First-principles data

| Formula | System | Theory | Remark | Result |
|---|---|---|---|---|
| PH₃ on an a-Si₃N₄ slab with 4.3 NH₂ and 4.3 NH per nm² | associative (non-dissociative) adsorption at 0.86 nm⁻² | rev-vdW-DF2//r²SCAN+rVV10 | not checked against measurements; one small patch, and a learned potential made the glass; the surface is metastable, as it has a lower form | adsorption energy, negative when adsorption is favourable -0.32 eV |
| Ni(acac)2 adsorbed on Al/Ni-terminated NiAl(110) precovered with 1.2 acac per nm² | 1.64 nm² cell, acac: acetylacetonate | optB88-vdW//rev-vdW-DF2 | the same calculation in rev-vdW-DF2 missed its lab check on clean surfaces | surface binding energy of the adsorbate, Eb (negative if bound) -2.00 eV; E_ads − E_ads(clean surface), positive if weaker 0.04 eV |
| Si(nPr)(OMe)3 adsorbed on W(110), with half a layer of O in threefold hollows (2×1) | associative (non-dissociative) adsorption at 0.59 nm⁻² | r²SCAN+rVV10 | not checked against measurements | adsorption energy, negative when adsorption is favourable -1.64 eV |
| O adatom on hydroxylated monoclinic ZrO₂(-111) with 4.5 bridging OH per nm² | 0.75 adsorbates per nm² | RPBE-D3//r²SCAN+rVV10 | not checked against measurements; a bond of the surface opens | adsorption energy, negative when adsorption is favourable -2.41 eV; E(adsorbate/surface) − E(surface) − ½E(O₂) 0.49 eV |
| aniline on the clean Ru(0001) surface | associative (non-dissociative) adsorption at 0.99 nm⁻² | r²SCAN+rVV10 | this method missed its lab check | adsorption energy, negative when adsorption is favourable -3.46 eV |
| H₂S on the fully Si–Cl terminated Si(111) surface | associative (non-dissociative) adsorption at 0.87 nm⁻² | ωB97M-V//r²SCAN+rVV10 | not checked against measurements | adsorption energy, negative when adsorption is favourable -0.15 eV |
| CF4 adsorbed on α-cristobalite SiO2(101) with 4.9 single silanols per nm² | coverage 0.61 per nm², intact | RPBE-D3//r²SCAN+rVV10 | the same calculation in r2SCAN+rVV10 missed its lab check | adsorption energy, negative when adsorption is favourable -0.12 eV |
| H₂ adsorbed on the hydroxylated (-111) surface of monoclinic HfO₂ carrying 2.3 terminal OH, 2.3 bridging OH and 2.3 H₂O per nm² | associative (non-dissociative) adsorption at 0.76 nm⁻² | ωB97M-V//r²SCAN+rVV10 | not checked against measurements | adsorption energy, negative when adsorption is favourable -0.15 eV |
| atomic H adsorbed on clean Pt(111) | 0.94 adsorbates per nm² | RPBE | the same calculation in r2SCAN+rVV10 missed its lab check | adsorption energy, negative when adsorption is favourable -2.64 eV; E(adsorbate/surface) − E(surface) − ½E(H₂) -0.35 eV |
| AlMe3 adsorbed on fluorinated bixbyite In2O3(111), with 10.1 F per nm² | associative (non-dissociative) adsorption at 0.56 nm⁻² | RPBE-D3//r²SCAN+rVV10 | not checked against measurements; partly dissociated, with a bond stretched by over 18%; one of several forms of this termination; counts from the monomer, though the vapour can be largely dimers; at best metastable, as a reacted form is lower in r2SCAN+rVV10 | adsorption energy, negative when adsorption is favourable -1.78 eV |
| SiH₂I₂ adsorbed on the (110) facet of Mo₃Si with Si as the terminating layer | - | r²SCAN+rVV10//rev-vdW-DF2 | the same calculation in rev-vdW-DF2 missed its lab check; some starts fell apart, so it may be short-lived | surface binding energy of the adsorbate, Eb (negative if bound) -1.96 eV; formation energy (gas-phase references: HI, SiH₄, H₂) -3.37 eV |
| NO on the hydroxylated (0001) surface of hexagonal La₂O₃ carrying 10.0 OH groups per nm² | associative (non-dissociative) adsorption at 0.83 nm⁻² | r²SCAN+rVV10 | not checked against measurements; one of several forms of this termination; the surface is metastable, as it has a lower form | adsorption energy, negative when adsorption is favourable -0.42 eV |
| Ta(NtBu)(NEt2)3 adsorbed on bare Cu2O(111) | coverage 0.81 per nm², intact | r²SCAN+rVV10 | not checked against measurements; the surface is metastable, as it has a lower form | adsorption energy, negative when adsorption is favourable -2.92 eV |
| HCl adsorbed on freestanding graphene | associative (non-dissociative) adsorption at 0.77 nm⁻² | r²SCAN+rVV10 | not checked against measurements | adsorption energy, negative when adsorption is favourable -0.16 eV |
| Al(C₂H₅)₂Cl(ads) on IrAl(110) with Al/Ir termination | - | optB88-vdW//rev-vdW-DF2 | the same calculation in rev-vdW-DF2 missed its lab check | surface binding energy of the adsorbate, Eb (negative if bound) -2.08 eV; formation energy w.r.t. Al(s) + CH₄(g) + HCl(g) + H₂(g) -0.58 eV |
| NbCl5 adsorbed on bare Rh(111) | coverage 1.01 per nm², intact | rev-vdW-DF2 | the same calculation in r2SCAN+rVV10 missed its lab check; at best metastable, as a reacted form is lower in r2SCAN+rVV10 | adsorption energy, negative when adsorption is favourable -3.40 eV |
| HfI4 adsorbed on Co(0001), with a full layer of H in fcc hollows | coverage 1.19 per nm², intact | rev-vdW-DF2 | not checked against measurements | adsorption energy, negative when adsorption is favourable -0.61 eV |
| NF₃ on fluorinated wurtzite ZnO(10-10) with 11.9 F/nm² | associative (non-dissociative) adsorption at 0.75 nm⁻² | rev-vdW-DF2//r²SCAN+rVV10 | not checked against measurements; the surface is metastable, as it has a lower form; at best metastable, as a reacted form is lower in r2SCAN+rVV10 | adsorption energy, negative when adsorption is favourable -0.15 eV |
| SiMe2(NMe2)2 adsorbed on a free monolayer of MoS2 | associative (non-dissociative) adsorption at 0.72 nm⁻² | RPBE-D3//r²SCAN+rVV10 | not checked against measurements | adsorption energy, negative when adsorption is favourable -0.61 eV |
| HBr on a suspended single layer of WS₂ | associative (non-dissociative) adsorption at 0.72 nm⁻² | HSE06-D3//r²SCAN+rVV10 | not checked against measurements | adsorption energy, negative when adsorption is favourable -0.28 eV |
| imidazole adsorbed on 4H-SiC(0001), with one OH on each top Si atom | coverage 1.02 per nm², intact | r²SCAN+rVV10 | not checked against measurements; an idealized termination | adsorption energy, negative when adsorption is favourable -0.51 eV |
| SiMe3Cl adsorbed on AlN(0001), with NH2 on three in four of the top Al atoms and NH3 on the rest | associative (non-dissociative) adsorption at 1.00 nm⁻² | rev-vdW-DF2//r²SCAN+rVV10 | not checked against measurements; the slab has an unscreened polarization field | adsorption energy, negative when adsorption is favourable -0.37 eV |
| (benzene)(1,3-cyclohexadiene)ruthenium adsorbed on Si0.5Ge0.5(100)-(2×1), with one H on each dimer atom | coverage 0.82 per nm², intact | ωB97M-V//r²SCAN+rVV10 | not checked against measurements; one random arrangement of the alloy; at best metastable, as a reacted form is lower in r2SCAN+rVV10 | adsorption energy, negative when adsorption is favourable -0.73 eV |
| SiMeCl3 adsorbed on bare Mo(110) | coverage 0.89 per nm², intact | r²SCAN+rVV10 | this method missed its lab check; at best metastable, as a reacted form is lower in r2SCAN+rVV10 | adsorption energy, negative when adsorption is favourable -0.81 eV |